{"compound": "trigonal InSbSSe2", "space_group": "P3m1", "system": "uniaxially strained by +0.5% along [11-20]", "method": "PET-OMAD-S+D3(BJ) (machine-learned potential)", "V/N [Å³/atom]": 23.5}
{"compound": "trigonal CuNi2Sc3", "space_group": "P-3m1", "method": "GGA-PBEsol", "density of states N(E) averaged over approximately EF ± 0.4 eV [states/eV per atom]": 0.714, "modulus of rigidity (Hill average) [GPa]": 45.69, "E_VRH [GPa]": 120.7, "single-crystal elastic constant C11 [GPa]": 175.5, "single-crystal elastic constant C12 [GPa]": 83.21, "single-crystal elastic constant C13 [GPa]": 77.79}
{"compound": "monoclinic NiCoIr6", "space_group": "C2/m", "system": "magnetic moments in a 120° spiral", "method": "LDA", "net magnetic moment μ [μB/atom]": 0.00}
{"compound": "tetragonal InAgIrMg", "space_group": "P42/mmc", "method": "GGA-PBEsol", "density of states N(E) averaged over approximately EF ± 0.4 eV [states/eV per atom]": 0.384}
{"compound": "monoclinic Al2Ag4Y3", "space_group": "C2/m", "method": "LDA", "V/N [Å³/atom]": 20.3}
{"compound": "tetragonal Sn2Au2Ce", "space_group": "I4/mmm", "method": "HISS", "calculated band gap Eg [eV]": 0.00}
{"compound": "c-elemental silicon", "method": "r²SCAN", "median ħω of optical transitions [eV]": 4.163, "E − E(P43212) [meV atom⁻¹]": -207.6}
{"compound": "orthorhombic Mg2KF5", "space_group": "Immm", "method": "HSE06", "calculated band gap Eg [eV]": 8.86}
{"compound": "monoclinic Sb2STe2", "space_group": "P2/m", "system": "uniaxially strained by -2% along [010]", "method": "HLE17", "median ħω of optical transitions [eV]": 2.067}
{"compound": "rhombohedral Al6N5P", "space_group": "R3", "method": "HSE06", "calculated lowest direct bandgap [eV]": 3.813, "modulus of rigidity (Hill average) [GPa]": 103.6, "E_VRH [GPa]": 260.2, "single-crystal elastic constant C11 [GPa]": 335.7, "single-crystal elastic constant C12 [GPa]": 123.1, "single-crystal elastic constant C13 [GPa]": 88.88}
{"compound": "hexagonal dipalladium silicide", "system": "uniaxially strained by +1.5% along [11-20]", "method": "SevenNet-0 (machine-learned potential)", "remark": "doubtful: it relaxed to a cell whose proportions differ from the given one's by over 8%", "strain energy per atom [meV atom⁻¹]": 0.554, "tension-positive uniaxial stress [GPa]": 0.812}
{"compound": "hexagonal Ga2Ni4YLa", "space_group": "P-6m2", "method": "SevenNet-0 (machine-learned potential)", "formation energy [eV/atom]": -0.54}